Calculated properties

| compound | system | functional | ground-state q_Bader(Hf) [e] | change in Hf Bader charge relative to the perfect crystal [e] |
|---|---|---|---|---|
| monoclinic HfO2 | Ba-H pair (Ba_Hf–H_i), charge -3, on the O site with 3 Hf at 2.04 to 2.14 Å, atom: Hf with 7 O at 1.96 to 2.33 Å and 1 H at 2.03 Å, 2.0 Å from the defect | r2SCAN | 2.56 | -0.09 |